Calculated properties

LaIrAuGa2 (100) in P4/nmm (t_film = 8.6 Å) was studied in hybrid DFT (HSE06), where its work function equals 3.65 eV.
Within r2SCAN+SOC, Ti3Ir (010) in Immm (t_film = 8.8 Å) is found to have a work function of 4.42 eV.
Within DFT (PBEsol), La4Ag3Cu (110) in P4/mmm (t_film = 5.2 Å) is found to have a work function of 2.77 eV.
SrMg2PtSi (100) in I4mm (t_film = 4.4 Å) was studied in DFT (PBEsol), where its work function equals 2.56 eV.
Within MVS, HfNbMn2 (110) in P4/mmm (t_film = 6.5 Å) (remark: doubtful) is found to have a work function of 4.46 eV.
SrIr2Si2 (100) in I4/mmm (t_film = 16.4 Å) was studied in TASK, where its work function equals 3.84 eV.
Within DFT (PBEsol), NiV2Se4 (010) in C2/m (t_film = 6.7 Å) is found to have a work function of 4.97 eV.
Within r2SCAN+SOC, Hf5Pd3 (110) in P4/mmm (t_film = 11.4 Å) is found to have a work function of 3.88 eV.
Within DFT (r2SCAN), LaCo2Ga5 (010) in Immm (t_film = 17.1 Å) is found to have a work function of 4.12 eV.
Within HSEsol+SOC, CsPtF6 (11-20) in R-3m (t_film = 8.0 Å) is found to have a work function of 8.46 eV.
Ca2MgNi2 (100) in Immm (t_film = 6.2 Å) was studied in DFT (r2SCAN), where its work function equals 3.28 eV.
Ba2CuN2 (100) in I4/mmm (t_film = 6.0 Å) was studied in HSE12s, where its work function equals 2.70 eV.
Ti8Al (001) in I4/mmm (t_film = 7.9 Å) was studied in HSE03, where its work function equals 3.83 eV.
Within DFT (r2SCAN), V3Cr4 (11-20) in R3m (t_film = 10.1 Å) is found to have a work function of 4.82 eV.
Within r2SCAN+SOC, Cs2HgF6 (110) in Fm-3m (t_film = 9.6 Å) is found to have a work function of 7.40 eV.
Within DFT (PBEsol), the (010) surface of MgY3Ir3Zn2 in Amm2 (18.3 Å film) is found to have a work function of 3.02 eV.